DFT results

We ran DFT-r2SCAN on BiSnCu in P6₃mc, hexagonal (pressure: 2 GPa) and found that its a is 4.293 angstrom, its lattice constant c is 8.980 angstrom, its density is 9.068 g/cm3, its nearest-neighbor distance averaged over all atoms is 2.691 angstrom, its smallest first-neighbour distance of copper is 2.635 angstrom and its longest Cu bond length in the first coordination shell is 3.181 angstrom.

We ran vdW-DF3-opt1 on Sr₂BaSb₂ in P3̄m1, trigonal and found that its heat of formation is -1.10 eV atom⁻¹.

We ran DFT-PBEsol on InScS₂ in R3̄m, rhombohedral and found that its lowest zone-center optical phonon frequency (negative if imaginary) is 52.08 cm^-1.

We ran DFT-PBEsol on Sn₂HgMgAs₃P in P1, triclinic (under biaxial strain of +0.75% in the (001) plane) (remark: without LO-TO splitting) and found that its highest phonon wavenumber at q = 0 (without LO–TO splitting) is 337 cm^-1.